DFT results

crystal & space group & system & theory & remark & result \\
\hline
trigonal SnGe5 & P3m1, trigonal & - & HSE06 & - & DOS near E_F (about ±0.2 eV) 0.016 states/eV per atom \\
monoclinic Ga2Li2Se3Te & C2, monoclinic & - & r2SCAN+D3(BJ) & doubtful: it includes the strain energy of another functional's geometry & enthalpy of formation -1.0 eV/atom \\
rhombohedral TiHf3N3 & R3m, rhombohedral & - & OFR2 & - & DOS near E_F (about ±0.2 eV) 0.672 states/eV per atom \\
trigonal InZrHfN & P-3m1, trigonal & - & rev-vdW-DF2 & - & enthalpy of formation -1.2 eV/atom \\
tetragonal Li2CsSeCl & I4mm, tetragonal & - & HSE06 & - & computed band gap 4.2 eV \\
TaW3C2N2 & P3m1 & - & HSE06 & - & DOS near E_F (about ±0.2 eV) 0.263 states/eV per atom \\
MgCu4Zn2Ga & P4/mmm & - & HSE06 & without LO-TO splitting & ω_max(Γ) 278 cm^-1 \\
tetragonal Ga2Te5 & I4/m, tetragonal & under uniaxial strain of +2.4% in the [001] direction, other dimensions fixed & r2SCAN & without LO-TO splitting & ω_max(Γ) 228 cm^-1 \\
Au2Ga2Se3Te & C2 & - & PET-MAD-S 1.6+D3(BJ) (machine-learned potential) & without LO-TO splitting & ω_max(Γ) 243 cm^-1 \\
tetragonal ordered Sn0.5Si0.5O2 & P-421m, tetragonal & - & GW (G0W0@HSE06) & - & computed lowest direct bandgap 4.986 eV \\
Nb5Pt & C2/m & - & MS-PBEl & - & enthalpy of formation -0.3 eV/atom \\
tetragonal Au2Ni4MnMgN2 & I4/mmm, tetragonal & - & r2SCAN & not the ground state & unit-cell edge length a 5.408 Å; c 8.034 Å; crystal density 10.40 g/cm^3; average distance from each atom to its closest neighbor 2.090 Å; minimum distance from N to its nearest neighbors 1.911 Å; longest N bond length in the first coordination shell 2.106 Å \\